Computed values

## SnMnLa₂O₆ (C2/m, #12), [100] axis strained uniaxially by +1%
PET-OMat-S (machine-learned potential) results
volume: 14.0 Å³ per atom